r²SCAN predicts that Ca2PtSi2 (C2/m) has a unscreened plasma energy of free electrons of 3.25 eV, a least unscreened plasma energy over polarisations of 1.87 eV, a lowest plasmon of 14.28 eV, a plasmonic quality −ε1/ε2 at 633 nm of 0.04, a sunlight absorbed by an opaque piece of 48 % and a daylight through a 10 nm film of 37 %. r²SCAN gives NaPmS₂ (R3̄m) an electron mass (in the ab plane) of 0.50 m_e and an electron mass (along c) of 0.68 m_e. r²SCAN gives CaCu₄As₂ (R3̄m) an elastic constant (C11) of 177 GPa, an elastic constant (C12) of 76.2 GPa, an elastic constant (C13) of 45.2 GPa, an elastic constant (C33) of 137 GPa, an elastic constant (C44) of 19.9 GPa and an elastic constant (C14) of 29.7 GPa. r²SCAN gives Ti₅VS₁₀ (P1̄) an elastic constant (C44) of 41.1 GPa, an elastic constant (C55) of 54.5 GPa, an elastic constant (C66) of 44.4 GPa, an elastic constant (C14) of 1.1 GPa, an elastic constant (C15) of -1.5 GPa and an elastic constant (C16) of 2.6 GPa.